{"formula": "Nb2NiS4Se2", "sg": "C2/m, monoclinic", "xc": "DFT-HSE06", "calculated bandgap [eV]": 0.00}